r2SCAN predicts that grain-boundary Ta in fcc Cu (Σ17 symmetric tilt, (410) plane, [001] axis) (one impurity atom per 0.79 nm²) (remark: this method missed its lab check) has a segregation energy at the preferred site with respect to the substitutional position in bulk Cu (negative = exothermic) of -1.09 eV.